Computed values

PET-MAD-S 1.6 (machine-learned potential) gives Sr2AuAl (11-20) (space group #160) (9.0 Å thick) a surface formation energy of 0.68 J/m2.
PBEsol predicts that the (110) surface of TiNi3Zn2 (space group P4/mmm) (3.8 Å film) has a surface formation energy of 1.83 J/m2.
r2SCAN gives orthorhombic CaVO3 (100) (space group #62) (10.6 Å thick) a surface formation energy of 0.94 J/m2.
PBEsol predicts that CsScCdCl6 (11-20) (space group #149) (6.7 Å thick) has a surface formation energy of 0.15 J/m2.